LAK on r2SCAN geometries predicts that an In atom (bonded to 5 O; 3.64 Å from the defect) at interstitial H (charge -1; as a hydroxyl; nearest metals Ga at 2.4 Å, In at 2.5 Å, In at 2.6 Å, In at 2.6 Å and In at 2.9 Å) in amorphous In-Ga oxide (In:Ga = 2:1) (remark: such values missed their lab check, which had only other elements; a learned potential made the glass; it may ionize in a larger cell; metals trap two of the electrons, and in HSE06 such forms are almost never as stable as charge +1) has a quadrupole coupling C_Q of ¹¹⁵In of 225 MHz.

r2SCAN+rVV10 on rescaled r2SCAN geometries gives Br at an interstitial site (Brᵢ) in Al [Fm3̄m] (lowest-energy site, Br coordinated by 4 Al, relative to gas-phase Br₂) (remark: not checked against measurements; the small cell strains the interstitial, raising its energy) a solution energy (without zero-point energy) of 4.71 eV and a solution energy (with zero-point energy from r2SCAN) of 4.74 eV.

RPBE//rev-vdW-DF2 predicts that CoH(PF₃)₃(ads) on (Co,Si)-terminated CoSi(100) (Si precoverage = 15.4 atoms/nm²) (slab cell with a surface area of 1.56 nm²) (remark: the same calculation in rev-vdW-DF2 missed its lab check on clean surfaces; the layer is metastable; the clean surface was searched harder than the layer) has a change in adsorption energy from the clean surface (positive if weaker) of 0.37 eV.

r2SCAN+rVV10 predicts that a Ni atom (in C5H5Ni; bonded to 2 C, and to 3 N of the surface) of the adsorbed product of the step N-H* + NiCp2 → N-Ni(C5H5)* + CpH on β-Si₃N₄(0001) slab terminated by 6.0 NH₂ and 6.0 NH per square nanometer of surface (surface coverage 0.67 nm⁻²) (remark: the product may have lower forms) has a shortest bond length Ni-C of 2.09 Å, a longest bond length Ni-C of 2.31 Å, a shortest bond length Ni-N (to the surface) of 1.88 Å, a longest bond length Ni-N (to the surface) of 1.95 Å and a height above the adsorbate-free surface's top heavy atom of 0.1 Å.

DFT-r2SCAN predicts that BAs (F-43m) with Be on 6.25% of the B sites (2.3×10²¹ cm⁻³) (periodic array of neutral dopants, at the undoped r2SCAN lattice, no spin-orbit coupling) (remark: not checked against measurements) has a Fermi level below the valence band edge (undoped host with as many holes in jellium) of 0.593 eV.

r2SCAN+rVV10 gives the band of the Si-O stretch of OH bonded to Si (the lower in wavenumber of 2 such; 2 modes per cell) at the reacting site after the step O-H* + SiMe3(OEt) → O-SiMe2(OEt)* + CH4 on amorphous SiO₂ with 4.1 OH/nm² (1.5 nm² per periodic cell) (remark: such values missed their lab check in r2SCAN+rVV10; one small patch, and a learned potential made the glass; the product may have lower forms) a harmonic wavenumber (intensity-weighted mean) of 956 cm-1 and a harmonic wavenumber with D in place of H of 954 cm-1.

RPBE//rev-vdW-DF2 predicts that the reaction Al(CH₃)₃* + ZrF₄* → Al(CH₃)₃F* + ZrF₃* on Al-terminated D023-ZrAl₃(110) (remark: this method puts whole depositions too far uphill) has a reaction energy (each species adsorbed separately) of 0.64 eV.

r2SCAN with semicore states predicts that an In atom (bonded to 6 O at 2.11 to 2.25 Å) in In-Zn-O in the amorphous phase (In:Zn at. ratio 2:1) (defect-free, melt-quenched sample 7) (remark: such values missed their lab check, which had only other elements; a learned potential made the glass) has a quadrupole coupling C_Q of ¹¹⁵In of 124 MHz.

DFT-r2SCAN predicts that a Zn atom (bonded to 4 O; 3.72 Å from the defect) at an O vacancy (charge 0; the missing O was bonded to 2 In and 2 Zn; nearest metals In at 1.2 Å, Zn at 2.0 Å, In at 2.5 Å, Zn at 2.7 Å and Zn at 3.6 Å) in In-Zn-O in the amorphous phase (In:Zn at. ratio 1:5) (remark: not checked against measurements; a learned potential made the glass; with the core hole its sign may differ) has an initial-state Zn 1s binding-energy shift (relative to its element's mean in the defect-free film) of -0.19 eV and an initial-state Zn 1s binding-energy shift (relative to the same atom without the defect) of -0.16 eV.

CCSD(T)//ωB97X-D3(BJ) gives gaseous InMe2(NEtMe) (name: (ethylmethylamido)dimethylindium) (remark: not checked against measurements) a vertical ionization energy of 7.51 eV, an adiabatic ionization energy of 7.00 eV, an adiabatic electron affinity of 0.35 eV and an anion vertical detachment energy of 1.09 eV.

DFT-HSE06 predicts that the Al–H complex (Al_Hf–Hᵢ) in ordered Hf₀.₅Zr₀.₅O₂ [Pc] (polar orthorhombic phase, Hf and Zr in alternate (001) planes, charge -1, spin 1/2, about C1 symmetry, nucleus: O with 2 Hf at 2.03 to 2.16 Å and 1 Zr at 2.12 Å, 3.52 Å from the atom with the most spin) (remark: this charge is never the stable one) has a net p spin on the atom (in its PAW sphere) of 0.013 electrons.

ωB97M-V//ωB97X-D3(BJ) gives the gas-phase abstraction Ti(CH3)Cl3 + O → Ti(CH2)Cl3 + OH (remark: this method missed its lab check on transition metals' reaction enthalpies) a reaction enthalpy at 298 K of -14.3 kJ/mol, a Gibbs energy of reaction at 100 °C and 1 bar of -32.4 kJ/mol, a Gibbs energy of reaction at 200 °C and 1 bar of -37.1 kJ/mol, a Gibbs energy of reaction at 300 °C and 1 bar of -41.6 kJ/mol and a Gibbs energy of reaction at 400 °C and 1 bar of -46.2 kJ/mol.

r2SCAN+rVV10 on rev-vdW-DF2 geometries predicts that an ordered monolayer of the amine C6H7N (R-NH2 → RNH2*, R = phenyl) on unmodified tantalum (110) (remark: this kind of calculation missed its lab check; at one density or more, not every molecule is bonded to the surface; at one density or more, a ring has leant over, and binds through its carbons) has a packing density with the lowest energy per molecule (out of 3.72, 4.35 and 5.21) of 3.72 molecules/nm².

DFT-r2SCAN gives an O vacancy near the interface of amorphous La2O3 on amorphous HfO2 (1.5 Å into the amorphous La2O3 from interface 2, at a site bonded to 1 Hf + 2 La, Fermi level at the VBM of amorphous La2O3, against O2 molecules) (remark: one site in one model; not checked against measurements) a formation energy (charge +1) of 3.58 eV and a formation energy (charge 0) of 6.97 eV.

LAK on r2SCAN geometries gives a Zn atom (neighbours O at 1.97, 1.97, 1.99 and 1.99 Å; nearest metal Zn at 2.84 Å; 4.66 Å from the defect) at an O vacancy holding one H (charge 0; as H on metal; the missing O was bonded to 1 In, 1 Ga and 2 Zn; nearest metals Ga at 2.0 Å, Zn at 2.2 Å, In at 2.3 Å, Zn at 2.4 Å and In at 3.5 Å) in amorphous-phase InGaZnO₄ (remark: not checked against measurements; a learned potential made the glass; it may ionize in a larger cell; the isotropic part lacks core polarization; this form is never the stable one in HSE06) an isotropic ⁶⁷Zn hyperfine coupling of 25.2 MHz, a principal ⁶⁷Zn hyperfine value (smallest in size) of 24.4 MHz, a principal ⁶⁷Zn hyperfine value (middle in size) of 24.5 MHz and a principal ⁶⁷Zn hyperfine value (largest in size) of 26.7 MHz.

DFT-r2SCAN predicts that a Zn atom (bonded to 4 O; 2.10 Å from the defect) at an O vacancy holding one H (charge +1; as H on metal; the missing O was bonded to 1 Ga and 2 Zn; nearest metals Ga at 1.7 Å, Zn at 2.0 Å, Zn at 2.1 Å, Ga at 3.0 Å and Zn at 3.4 Å) in Ga-Zn-O in the amorphous phase (Ga:Zn at. ratio 1:2) (remark: not checked against measurements; a learned potential made the glass; without the cell's charged background, about 0.2 eV higher per unit of positive charge; with the core hole its sign may differ) has an initial-state Zn 1s binding-energy shift (relative to its element's mean in the defect-free film) of 0.81 eV and an initial-state Zn 1s binding-energy shift (relative to the same atom without the defect) of 0.83 eV.